With CHGNet 0.3.0 (machine-learned potential), we obtain for Tl2MgFCl3 (space group No. 71) a shear modulus (Hill average) of 4.52 GPa, a Young's modulus (Hill average) of 12.54 GPa, a Poisson's ratio (Hill average) of 0.388, a longitudinal speed of sound in a polycrystal of 2.182 km/s, a transverse speed of sound in a polycrystal of 0.935 km/s and an elastic Debye temperature of 106.7 K. With PET-MAD-S 1.6 (machine-learned potential), we obtain for AlB3N2P2 (space group Pmm2) a shear modulus (Hill average) of 69.58 GPa, a Young's modulus (Hill average) of 178.4 GPa, a Poisson's ratio (Hill average) of 0.282, a longitudinal speed of sound in a polycrystal of 9.311 km/s, a transverse speed of sound in a polycrystal of 5.128 km/s and an elastic Debye temperature of 749.2 K.